First-principles data

| compound | symmetry | case | method | remark | result |
|---|---|---|---|---|---|
| CuGaSn | P4/nmm | - | DFT-HSE06 | doubtful: it includes the strain energy of another functional's geometry | E_f 0.02 eV atom⁻¹ |
| ZnPb2I6 | #162 | at the lattice parameters of Pb2CdI6 | rev-vdW-DF2 | without LO-TO splitting | maximum zone-center phonon frequency (no LO-TO splitting) 127 cm-1 |